Calculated properties

Calculations on a neutral Ag vacancy defect (3-fold site) in Ag₅Pb₂O₆ (space group #162) (26-atom host supercell) with TPSS yield a density of states within about 0.4 eV of the Fermi level of 0.087 states/eV per atom. Calculations on Au on the Ge site in Hf₃Ge₂ (space group #127) (1/12 substitution) with optB86b-vdW yield a density of states within about 0.4 eV of the Fermi level of 0.707 states/eV per atom.